one Re atom on free-standing monolayer 1H-WS2 with O in place of one S of the upper face by HSE06+rVV10 on r2SCAN+rVV10 geometries (remark: not checked against measurements; assumes that the spin changes freely; a lower state that displaces an atom of the sheet isn't counted) -> barrier to pass through the sheet from its deepest site 3.20 eV
single Nb atom on free-standing graphene with a divacancy co-doped by N and O alternating over its 4 rim sites by RPBE on r2SCAN+rVV10 geometries (remark: not checked against measurements; leaving the opening costs more) -> barrier to pass through the sheet from its deepest site 2.94 eV
lone zinc atom on a free-standing one-layer GaS membrane with one missing S atom in the top face by HSE06+rVV10 on r2SCAN+rVV10 geometries (remark: not checked against measurements; a lower state that displaces an atom of the sheet isn't counted) -> barrier to pass through the sheet from its deepest site 1.50 eV
one Pt adatom on freestanding perfect 1H-WSe2 monolayer with the in-plane lattice expanded by 4% biaxially by rev-vdW-DF2 on r2SCAN+rVV10 geometries (remark: not checked against measurements; the top is a crossing of two electronic states; assumes that the spin changes freely) -> barrier to pass through the sheet from its deepest site 1.14 eV